Simulation summary

HfSn3Se8 (P-3m1) was studied in DFT-r2SCAN (remark: doubtful: it includes the strain energy of another functional's geometry), where its enthalpy of mixing ΔH_mix from the P-3m1 end members SnSe2 and HfSe2 equals 44.08 meV per atom.